First-principles data

1. Ge diffusion in bulk hcp Ru: r2SCAN (remark: this method missed its lab check) ΔE_sub of Ge relative to the most stable Ge state there 0.00 eV, energy of substitutional Ge paired with an Ru-site vacancy, relative to the lowest-energy Ge state there 2.39 eV